First-principles data

## Ir atom dissolved interstitially in amorphous Si4O5N2, mean over cells' lowest sites
PBEsol on r2SCAN geometries results
remark: not checked against measurements; a learned potential made the glass; inside a band
ε(3+/2+) − Ev: -0.81 eV

## diamond (carbon), complex of substitutional Sn and substitutional O, charge +1, spin 1/2, about Cs symmetry, nucleus: C with 4 C at 1.53 to 1.55 Å, 2.35 Å from the atom with the most spin
HSE06 results
isotropic HFCC for ¹³C: 21.8 MHz
¹³C anisotropic hyperfine parameter b (A∥ = a + 2b): 3.11 MHz
local spin population from Voronoi analysis: 0.024 electrons
s-orbital spin population in the atom's PAW sphere: 0.003 electrons
l = 1 component of the spin population in the atom's PAW sphere: 0.014 electrons

## monoclinic hafnia, complex of W incorporated on the Hf sublattice and Si incorporated on the Hf sublattice, net spin 0 μB at charge +2 and 1 μB at charge +1
HSE06 results
remark: such barriers missed their lab check, and real ones can be far lower
classical thermal barrier for electron capture from the 1D configuration-coordinate model, starting charge state +2: 0.74 eV
activation barrier for capture of an electron at charge +2, Marcus model: 0.72 eV

## amorphous InGaZnO4 surface carrying 6.9 × 10¹⁴ OH/cm², band of the bend of OH bonded to Al (one mode per cell) at the reacting site after the step O-AlMe(OiPr)* + H2O → O-Al(OH)(OiPr)* + CH4 (earlier: AlMe2(OiPr) monomer binds at O-H and loses Me as CH4), 1.2 nm² cell
rev-vdW-DF2 results
remark: such values missed their lab check in r2SCAN+rVV10; one small patch, and a learned potential made the glass; the product may have lower forms
harmonic vibrational wavenumber ν̃: 633 cm⁻¹

## Si–Si bond oxidation in Si(SiH3)(OH)2-SiH3 (Si cluster model) by aqueous ClO⁻, 3 further explicit waters, etchant at 1 mol/L, an alternative to the lowest path found, multistep oxidation
LC-ωPBE-D3(BJ)/SMD//B3LYP-D4 results
remark: this method missed its lab check; only the oxidant's O transfer was searched, and its Cl transfer may be much faster
overall free-energy barrier ΔG‡ (25 °C, largest climb from the reactants or any earlier minimum): 64.1 kJ mol⁻¹

## adsorbed SiI2N(CH3)2 on Si-terminated Mo5Si3(110)
r2SCAN+rVV10//rev-vdW-DF2 results
remark: the same calculation in rev-vdW-DF2 missed its lab check; some starts fell apart, so it may be short-lived
formation energy relative to CH4(g), NH3(g), SiH4(g), HI(g) and H2(g): -1.46 eV

## HfSiO4 (I41/amd), N on O's site next to Ti on Hf's site, charge 0, spin 1/2, about Cs symmetry, nucleus: O with 1 Si at 1.64 Å, 1 Ti at 2.02 Å and 1 Hf at 2.30 Å, 2.91 Å from the atom with the most spin, mean of 2 alike
HSE06 results
l = 1 component of the spin population in the atom's PAW sphere: 0.012 electrons

## Ti(0001) with 3.4 I per nm² on its terrace, etch step *TiI2 + *I → TiI3(g) (the Ti is an adatom, and takes I from the terrace), 1.19 nm² cell
rev-vdW-DF2//r2SCAN+rVV10 results
remark: not checked against measurements; its electronic state is in doubt; r2SCAN+rVV10's magnetism here may be an artefact; the open-shell product is less sure; the saddle may be that of another motion
overall barrier including desorption (largest rise from any state to a later one): 5.91 eV

## transition state of the gas-phase abstraction Cu(iPr-amd) + NH2 → Cu(CH3CH(CH3)NC(CH3)NC(CH3)CH3) + NH3, doublet path; iPr-amd: N,N'-diisopropylacetamidinate
ωB97X-D3(BJ) results
length of the breaking C–H bond: 1.23 Å
Mayer bond order for the C-H bond being cleaved: 0.61
incipient N–H bond distance: 1.65 Å
Mayer bond order of the incipient N···H bond: 0.28

## Ni(CH2CHCH2)2* → Ni(CH2CHCH2)* + CH2CHCH2* on CH3-precovered (5.2 nm⁻²) Ni/Si-terminated NiSi(111), 1.16 nm² cell
RPBE//rev-vdW-DF2 results
remark: the saddle has no imaginary mode on a rigid slab; the surface itself rearranges; the layer rearranges into a higher form than its reference, and a lower one may exist; getting through the layer probably has a higher barrier; the saddle is mainly another motion than the bond's breaking; it binds differently on the clean surface
coverage-induced shift of the transition-state energy from its clean-surface value, both relative to the gas phase: 3.40 eV

## H interstitial in amorphous In-Ga-Zn-O (In:Ga:Zn = 1:3:2), mean over sites
HISS + transition-state theory with r2SCAN prefactors results
remark: a learned potential made the glass; not checked against measurements; in r2SCAN it would probably ionise first at some sites; leaves out hops that are too fast for the theory, which lowers the mean
log10(rate/s⁻¹) at T = 400 °C, metal-bound H hopping to another metal by the lowest-barrier path, charge -1: 6.4

## Cu (Fm-3m), ordered alloy with Mo on 1 of 16 Cu sites, neutral Cu15Mo cell of symmetry Im-3m, in tension along [110], other stresses relaxed
PBEsol results
remark: not checked against measurements; earlier instabilities weren't tested
ideal tensile strength (first maximum of the true stress): 4.86 GPa
ε_eng at peak tensile stress: 6.9 %
solute-induced relative change in the host's ideal strength in tension: -14.4 %